Formula  System  Functional  Remark  Result
beta-Si3N4  Si_i, Cs geometry, charge q = -2  RPBE at r2SCAN's lattice  -  d_min(Si–N) at the defect 2.279 Å
amorphous Al2O3 on ZnO(11-20)  O atom (bonded to 1 Al at 1.81 Å and 3 Zn at 2.01 to 2.11 Å; 0.5 Å into the ZnO from the interface) in a stack  HSE06 ΔSCF  atoms' shifts narrowly missed their lab check; one small model of the interface  oxygen 1s binding energy minus its average over the interior of the ZnO 0.61 eV
free pair of neutral oxygen and yttrium atoms  energies in the center-of-mass system, collision at zero impact parameter, lowest state found  scalar-relativistic MP2  not checked against measurements  minimum interatomic separation R_min in a collision at 1000 eV 0.4303 Å
dissociation AlH2(acac)* → AlH2* + acac* on the Al/Sc-terminated Al3Sc(111) surface  acac: acetylacetonate  optB88-vdW//rev-vdW-DF2  this method puts whole depositions too far uphill  ΔE_rxn (species adsorbed separately) -0.01 eV